Computed values

hexagonal MoWV2S8 (space group P-6m2, No. 187) | RPBE (remark: doubtful: it includes the strain energy of another functional's geometry) | formation energy from the elements: -0.7 eV/atom
monoclinic Mo5Ti3CN7 (space group Cm, No. 8) | revTPSS (remark: doubtful: it includes the strain energy of another functional's geometry) | formation energy from the elements: -0.8 eV/atom
orthorhombic WTiO4 (space group Cmmm, No. 65) | DFT-PBE | formation energy from the elements: -2.4 eV/atom
orthorhombic tin monoxide (space group Cmce, No. 64) | DFT (LDA) (remark: doubtful: it includes the strain energy of another functional's geometry) | formation energy from the elements: -1.2 eV/atom [measured: SnO (P4/nmm): formation enthalpy -286.2 kJ/mol (298 K)]
monoclinic AlGaY6N8 (space group C2/m, No. 12) | DFT-PBEsol | formation energy from the elements: -1.5 eV/atom
cubic AuMgF3 (space group Pm-3m, No. 221) | PET-MAD-S 1.6 (machine-learned potential) | formation energy from the elements: -2.4 eV/atom
rhombohedral PbSiGe2 (space group R3m, No. 160) | rSCAN (remark: doubtful: it includes the strain energy of another functional's geometry) | formation energy from the elements: 0.2 eV/atom
orthorhombic HgCdSSe (space group Pmm2, No. 25) | LAK | formation energy from the elements: -0.5 eV/atom